interstitial H defect in the near-interface region of an amorphous HfO2/monolayer MoS2 stack, 0.4 Å into the monolayer MoS2 from interface 2, bonded to 1 O at charge +1, bonded to 1 Hf at charge -1; HSE06+D3(BJ) (remark: one site in one model; a metastable level; this method missed its lab check; includes rebonding); vertical level above valence band of monolayer MoS2 (charge 0 to -1): 2.12 eV; relaxation energy after the vertical transition (charge 0 to -1): 0.36 eV; vertical level above valence band of monolayer MoS2 (charge -1 to 0): 0.46 eV; relaxation energy after the vertical transition (charge -1 to 0): 1.30 eV; mass-weighted displacement ΔQ between the charge states (0/-1): 6.2 amu^½ Å
interstitial H near the interface of amorphous SiO2 on monolayer MoS2, 0.4 Å into the monolayer MoS2 from interface 2, bonded to 1 O at charge +1, bonded to 1 S at charge -1; HSE06+D3(BJ) (remark: one site in one model; a metastable level; this method missed its lab check); vertical level above valence band of monolayer MoS2 (charge 0 to -1): 2.20 eV; relaxation energy after the vertical transition (charge 0 to -1): 0.32 eV; mass-weighted displacement ΔQ between the charge states (0/-1): 3.1 amu^½ Å